Computed values

1. LiAgAlGaS4 (I-4, no. 82): PBEsol average electronic part of the relative permittivity 5.633, orientationally averaged refractive index in the long-wavelength limit 2.373, birefringence n_∥ − n_⊥ relative to the optic axis 0.030
2. MgCdPbZnSe4 (I-4, no. 82), uniaxially strained by +2% along [110]: PBEsol strain energy 0.381 meV atom⁻¹, axial stress under uniaxial loading (tensile positive) 0.210 GPa
3. Mg2ZnO3 (Cmc21, no. 36): PBEsol maximum zone-centre phonon frequency ω_max of the modelled cell 552.9 cm⁻¹, ΔE_mix vs. P63mc ZnO and P63mc MgO -6.297 meV atom⁻¹
4. Be2SnPbPAs3 (P1, no. 1): HISS computed E_gap 0.79 eV